{"formula": "gas-phase reaction TaF2Cl3 → TaFCl3 + F", "xc": "a collision-limit estimate on CCSD(T)//PBE0-D3(BJ)", "remark": "not checked against measurements", "log10 of an upper bound on the high-pressure rate constant in s⁻¹ (200 °C)": -41.6, "log10 of an upper bound on the high-pressure rate constant in s⁻¹ (300 °C)": -31.1, "log10 of an upper bound on the high-pressure rate constant in s⁻¹ (400 °C)": -23.8}
{"formula": "bare bixbyite In2O3(111)", "case": "reaction In* + BBr3(g) → [1 B in In's place]* + InBr3(g) at a top In atom (originally bonded to 5 O), 1.78 nm² cell", "xc": "HSE06-D3(BJ)//r²SCAN+rVV10", "remark": "not checked against measurements", "reaction energy of the conversion [eV]": -1.01}
{"formula": "an isolated pair of neutral Pd and W atoms", "case": "lowest electronic state found, relative to the separate atoms", "xc": "scalar-relativistic MP2", "remark": "not checked against measurements; lacks spin-orbit coupling, which matters here", "interaction energy (1.8 Å apart) [eV]": 1.271, "interaction energy (2 Å apart) [eV]": -0.940}
{"formula": "the gas-phase dissociative ionization e⁻ + RhCp(CO)(py) → RhCp(py)⁺ (rearranged) + CO + 2 e⁻", "case": "py: pyridine", "xc": "ωB97M-V//ωB97X-D3(BJ)", "remark": "not checked against measurements", "thermochemical threshold energy at 0 K [eV]": 7.47}
{"formula": "YF3(010)", "case": "reaction Y* + 3 F* + 2 H2(g) → Y vacancy + YH2F(g) + 2 HF(g) at a top Y atom (originally bonded to 8 F), 1.66 nm² cell", "xc": "r²SCAN+rVV10", "remark": "this method missed its lab check on which materials etch", "overall reaction energy per atom removed [eV]": 11.45}
{"formula": "Al", "sg": "No. 225", "case": "uniaxial deformation normal to the (100) planes, Poisson effect suppressed", "xc": "r²SCAN", "stiffness of the softest long-wavelength acoustic wave (at 15% tensile strain) [GPa]": 12.3, "stiffness of the softest long-wavelength acoustic wave (at 21% tensile strain) [GPa]": 2.8}
{"formula": "single Pd adatom on Ru(0001), with a quarter layer of O in hcp hollows (2×2)", "case": "not reacted with the substrate", "xc": "r²SCAN+rVV10", "remark": "this method missed its lab check; the slab's magnetism may be an artefact", "binding energy against the free atom (positive if bound) [eV]": 3.69}
{"formula": "free pair of neutral palladium and iridium atoms", "case": "lowest state found, impact parameter b = 0, vs. Ecm", "xc": "scalar-relativistic CCSD(T)", "remark": "not checked against measurements; lacks spin-orbit coupling, which matters here", "distance of closest approach (at 1 eV) [Å]": 1.903, "distance of closest approach (at 3 eV) [Å]": 1.819, "distance of closest approach (at 10 eV) [Å]": 1.651, "distance of closest approach (at 30 eV) [Å]": 1.446, "distance of closest approach (at 100 eV) [Å]": 1.196}
{"formula": "SiH3SiH2* dissociation into SiH3* and SiH2* on Cu(111)", "xc": "optB88-vdW//rev-vdW-DF2", "remark": "not checked against measurements", "reaction energy (each species adsorbed separately) [eV]": 0.02}
{"formula": "anatase (TiO2)", "case": "arsenic-for-titanium substitution", "xc": "r²SCAN", "Bader charge of the As atom (defect charge +1) [e]": 2.93}
{"formula": "reaction SiCl4* → SiCl3* + Cl* on Si-terminated PtSi(011) (axes b < a < c) precovered with 15.8 Si per nm²", "case": "1.58 nm² of surface per periodic cell", "xc": "harmonic transition-state theory on r²SCAN+rVV10//rev-vdW-DF2", "remark": "the same calculation in rev-vdW-DF2 missed its lab check on clean surfaces' barriers; the search may have missed a lower arrangement of the layer; may be too fast, as any rise to the separated fragments isn't counted", "log10 of the forward rate constant in s⁻¹ (200 °C)": 4.6, "log10 of the forward rate constant in s⁻¹ (300 °C)": 5.9, "log10 of the forward rate constant in s⁻¹ (400 °C)": 6.8, "log10 of the reaction probability per collision from the gas (300 °C)": -6.3}
{"formula": "ZrC", "sg": "No. 225", "case": "(111) surface plane, slab thickness 16.3 Å, surface cell 1×1, ions relaxed, plane spacing d = 1.36 Å at the cut, as-cut terminations Zr and C, Zr side, C atom at depth 1.15 Å (outermost atom at 0)", "xc": "r²SCAN", "remark": "may depend on the slab's thickness; r2SCAN probably overstates the clean faces' magnetism", "outward displacement from the bulk site [Å]": 0.07, "lateral displacement from the bulk site [Å]": 0.00, "Bader charge [e]": -2.13, "shortest C-Zr distance [Å]": 2.243, "atomic magnetic moment [μB]": 0.04}
{"formula": "fluorinated monoclinic HfO2(-111), with 18.3 F per nm²", "case": "top Hf atom (originally bonded to already come out onto the surface, 6.3 Å from its site, and has 6 F) carrying 4 NH2 (the surface has 4 F fewer), in a rebuilt form of the surface, 1.31 nm² cell", "xc": "r²SCAN+rVV10", "remark": "the surface has many rebuilt forms, and lower ones may exist; the surface is metastable, as it has a lower form", "Bader charge of the Hf atom [e]": 2.62, "total Bader charge of the ligands [e]": -2.24, "outward displacement of the Hf atom [Å]": -0.63, "length of the Hf atom's shortest bond to the surface [Å]": 2.23, "number of the Hf atom's remaining bonds to the surface": 1}
{"formula": "free pair of neutral thallium and lead atoms", "case": "lowest state found, impact parameter b = 0, vs. Ecm", "xc": "scalar-relativistic LDA", "remark": "not checked against measurements", "distance of closest approach (at 300 eV) [Å]": 1.077, "distance of closest approach (at 1000 eV) [Å]": 0.817, "distance of closest approach (at 3000 eV) [Å]": 0.610}
{"formula": "clean (100) surface of TiN", "case": "reaction Mo(PhEt)2 → Mo(PhEt)* + PhEt* (Mo(PhEt)2 = bis(ethylbenzene)molybdenum) at a full inhibitor layer of acetic acid (bound by AcOH → C2H3O2* + ½ H2; 5.6 per nm²), less one molecule per cell,, cell footprint 1.78 nm²", "xc": "r²SCAN+rVV10", "remark": "not checked against measurements", "reaction energy (from the separated reactants to the adsorbed products) [eV]": -0.99}
{"formula": "aqueous [SiF6]²⁻ ion", "case": "S = 0 state in an octahedral environment", "xc": "ωB97M-V/SMD//B3LYP-D4 with no outer waters", "Wiberg bond order from Si to F": 0.49}
{"formula": "antipolar Pbca ZrO2 (211) slab in vacuum (4 cation layers)", "case": "hkl relative to a 10.1 Å × 5.3 Å × 5.1 Å cell, unpassivated", "xc": "r²SCAN+rVV10", "remark": "not checked against measurements", "mean cation Bader charge in cation layer 1 (counted from the surface, mean of both faces) [e]": 2.65, "mean cation Bader charge in cation layer 2 (counted from the surface, mean of both faces) [e]": 2.68}
{"formula": "ZrHF2⁺ → ZrHF⁺ + F (gas phase)", "xc": "ωB97M-V//ωB97X-D3(BJ)", "remark": "not checked against measurements", "dissociation energy at 0 K [eV]": 6.18}
{"formula": "cristobalite-like GeSe2", "sg": "No. 122", "case": "gallium-for-germanium substitution", "xc": "DD-RSH-CAM", "remark": "this method missed its lab check", "transition level above valence band (+1/-1) [eV]": 0.53, "transition level below conduction band (+1/-1) [eV]": 2.34}
{"formula": "H⁻ production by DEA to gas-phase FeH2(CO) with FeH(CO) as the neutral fragment", "xc": "ωB97M-V//ωB97X-D3(BJ)", "remark": "not checked against measurements; a ground state's spin is unsure", "thermochemical threshold energy at 0 K [eV]": 1.20}
{"formula": "AlN with dual cation substitution by Mg (8.33%) and Zr (8.33%) in the layered-hexagonal (h-BN-type) phase, layers held planar", "case": "fully relaxed, single Al40Mg4Zr4N48 SQS", "xc": "r²SCAN", "remark": "not checked against measurements", "lattice constant a [Å]": 3.352, "lattice constant c [Å]": 4.243}
{"formula": "reaction Rh(C2H5)Cl2* + H* → RhCl2* + C2H6* on the Al/Rh-terminated RhAl(110) surface", "xc": "harmonic transition-state theory on optB88-vdW//rev-vdW-DF2", "remark": "the same calculation in rev-vdW-DF2 missed its lab check on barriers", "log10 of the forward rate constant in s⁻¹ (200 °C, per site at unit coverages)": 4.8, "log10 of the forward rate constant in s⁻¹ (300 °C, per site at unit coverages)": 6.3, "log10 of the forward rate constant in s⁻¹ (400 °C, per site at unit coverages)": 7.5, "log10 of the backward rate constant in s⁻¹ (300 °C, per site at unit coverages)": 1.7}
{"formula": "low-density amorphous InGaZnO4 (5.53 g/cm³)", "case": "O atom (bonded to 2 In and 2 Zn at 1.89 to 2.38 Å), undefected host, quenched structure no. 1", "xc": "HSE06 on r²SCAN geometries", "remark": "such values missed their lab check; a learned potential made the glass; the sign means little, as η is near 1", "quadrupole coupling C_Q of ¹⁷O [MHz]": -2.25}
{"formula": "bare Mo(110) surface", "case": "surface Mo atom (bonded to 10 Mo, and to 3 C of the adsorbate; level with the adsorbate-free surface's top heavy atom) beside intact adsorbed PhSH, surface coverage 0.89 nm⁻²", "xc": "PBEsol ΔSCF on r²SCAN+rVV10 geometries", "remark": "its lab check passed, but had no case like this; at best metastable, as a reacted form is lower", "core-level Mo 3d5/2 binding energy (from the Fermi level, calibrated to one measured line) [eV]": 227.70, "core-level Mo 3d5/2 binding-energy shift (relative to the substrate's own line) [eV]": -0.20}